CoPt₃Te₈ in C2/m | r2SCAN+rVV10 | nearest neighbours (Co–Te): 2.57 Å | nearest neighbours (Pt–Te): 2.67 Å
Fr2YbF4 in I4/mmm | r2SCAN | nearest neighbours (Yb–F): 2.27 Å | nearest neighbours (Fr–F): 3.12 Å
BaCaAu10 in Pmmm | r2SCAN | nearest neighbours (Au–Au): 2.78 Å | nearest neighbours (Ca–Au): 3.11 Å | nearest neighbours (Ba–Au): 3.35 Å
LaMn4P12 in Im-3 | r2SCAN | nearest neighbours (Mn–P): 2.31 Å | nearest neighbours (La–P): 3.06 Å
Ac2MnFeO6 in Cmmm | r2SCAN+U | nearest neighbours (Mn–O): 1.90 Å | nearest neighbours (Fe–O): 1.98 Å | nearest neighbours (Ac–O): 2.78 Å
CoPt₃O₈ in R3̄m | r2SCAN+rVV10 | nearest neighbours (Co–O): 1.91 Å | nearest neighbours (Pt–O): 2.00 Å
La₆CoGa₃ in P2₁/c | r2SCAN | nearest neighbours (La–Co): 2.53 Å | nearest neighbours (La–Ga): 2.98 Å
Laves phase RbBi₂ | r2SCAN+rVV10 | nearest neighbours (Bi–Bi): 3.38 Å | nearest neighbours (Rb–Bi): 3.96 Å
Ca₂CuAu₃Ga₄ in P4̄m2 | r2SCAN | nearest neighbours (Au–Ga): 2.52 Å | nearest neighbours (Cu–Ga): 2.52 Å | nearest neighbours (Ca–Au): 3.26 Å
Na₂PdSiP₂ in Ibam | r2SCAN | nearest neighbours (Si–P): 2.31 Å | nearest neighbours (Pd–P): 2.59 Å | nearest neighbours (Na–P): 2.82 Å
Sc2IrSi2 in C2/m | r2SCAN | nearest neighbours (Ir–Si): 2.36 Å | nearest neighbours (Sc–Si): 2.73 Å
PbS in I4/mmm | r2SCAN+rVV10 | nearest neighbours (Pb–S): 2.67 Å